* interstitial O in a non-crystalline In-Ga-Zn mixed oxide (In:Ga:Zn = 5:1:3 by moles of metal), at a site where it rests at charge 0 as a peroxide ion, with O bonded to In at 2.15 Å, In at 2.15 Å, Ga at 2.33 Å, and O bonded to Ga at 1.91 Å, In at 2.51 Å: HSE06 (relaxed in HSE06) (remark: a learned potential made the glass; not checked against measurements, and a related check on crystals missed; one site in one model) effective Hubbard correlation energy U of the defect -0.63 eV